When a (110) slab of Z phase (CrNbN) (4.2 Å slab) is calculated with mBEEF, the density of states within about 0.2 eV of the Fermi level is 0.532 states/eV per atom.
We ran r²SCAN+rVV10 on hexagonal Cu2ScMg in P6_3/mmc, No. 194 and found that its density of states within about 0.2 eV of the Fermi level is 0.668 states/eV per atom.
We ran r²SCAN+D3(BJ)-ATM on a (11-20) slab of rhombohedral InMg2N in R-3m, No. 166 (8.0 Å slab) (remark: doubtful) and found that its density of states within about 0.2 eV of the Fermi level is 0.167 states/eV per atom.
When MoIr in P4/mmm is calculated with r²SCAN, the density of states within about 0.2 eV of the Fermi level is 0.472 states/eV per atom and the mean Fermi velocity is 7.738 10⁵ m/s.